We ran SCAN on Pb5OS4 (I4/mmm) (remark: doubtful: it includes the strain energy of another functional's geometry) and found that its ΔHf is -0.63 eV atom⁻¹.
We ran PBE on SnCd2ZnO4 (P3m1) (remark: doubtful: it includes the strain energy of another functional's geometry) and found that its ΔHf is -0.94 eV atom⁻¹.
When YSc2In2N5 (I4mm) is calculated with vdW-DF-C09, the ΔHf is -1.42 eV atom⁻¹.
We ran PBE on InHF2 (P4/mmm) and found that its ΔHf is -1.56 eV atom⁻¹.
When Hg3S2Se (P3m1) is calculated with PBE, the ΔHf is -0.14 eV atom⁻¹.
When MgCo2O3 (Imm2) is calculated with PBEsol (remark: not the ground state), the ΔHf is -1.31 eV atom⁻¹.
We ran r2SCAN+rVV10 on MoReS4 (R3m) (remark: doubtful: it includes the strain energy of another functional's geometry) and found that its ΔHf is -0.71 eV atom⁻¹.
We ran PBE on W2S3Te (P3m1) (remark: doubtful: it includes the strain energy of another functional's geometry) and found that its ΔHf is -0.59 eV atom⁻¹.